First-principles data

According to r2SCAN meta-GGA, the C54 TiSi2(001) / 4 atomic planes of bcc Ta(110) / bcc Mo(110) junction (listed from the bottom up, matched at 6:15:16 surface cells, strained by up to 4%, each crystal's close-packed rows turned from the last one's by 1° then 0°, with a the shortest axis and c the longest) (remark: an idealized interface) has an interlayer spacing (between the lower TiSi2 and the Ta) of 2.25 Å, a shortest Si-Ta distance (between the lower TiSi2 and the Ta) of 2.59 Å and a shortest Ti-Ta distance (between the lower TiSi2 and the Ta) of 2.74 Å.